DFT results

Task: estimate the LDA on r2SCAN+rVV10 geometries result for a substrate-free ZrO₂ film 4 cation layers thick, cut parallel to the (001) plane of the non-polar Pbcn crystal (indices based on a 5.0 × 5.6 × 5.2 Å unit cell, bare surfaces) (remark: not checked against measurements).
Answer: energy of the crystal that it was cut from relative to the bulk monoclinic (P21/c) phase 198.1 meV per cation

Task: estimate the one-shot HSE06 on r2SCAN+rVV10 orbitals and geometries result for a Pca2_1 HfO₂ (011) slab in vacuum (8 cation layers) (polar axis along c, 1 NH₃ adsorbed on each surface per 37 Å² cell) (remark: not checked against measurements).
Answer: energy of the crystal that it was cut from relative to the bulk monoclinic (P21/c) phase 71.9 meV per cation

Q: What does one-shot HSE06 on r2SCAN+rVV10 orbitals and geometries give for a Pca2_1 Hf₀.₅Zr₀.₅O₂ (001) slab in vacuum (6 cation layers) (polar axis ∥ c, alternating Hf/Zr planes, 1 × (O → 2 F) per face per 26 Å², +/− faces from as-cut P) (remark: not checked against measurements)?
A: The energy of the crystal that it was cut from relative to the bulk monoclinic (P21/c) phase is 66.7 meV per cation.